DFT results

At the GGA-PBEsol level, AuNiAl4 (space group Cccm) shows a volume of 15.3 Å³ per atom.